Computed values

[RPBE//rev-vdW-DF2] splitting of CHNH₂* into co-products NH₂* and CH* on the (10-15) face of ruthenium (remark: not checked against measurements): surface reaction energy ΔE, each adsorbate in its own cell = -1.11 eV
[optB88-vdW//r2SCAN+rVV10] clean Mo(110) surface, reaction MoOF4 → MoOF3* + F* at a full inhibitor layer of acetylacetone (enol) (bound by Hacac → C5H7O2* + ½ H2; 3.3 per nm²), less one molecule per cell,, 1.54 nm² supercell (remark: not checked against measurements; its electronic state is in doubt): ΔEr for forming the adsorbed products from the non-interacting reactants = -2.76 eV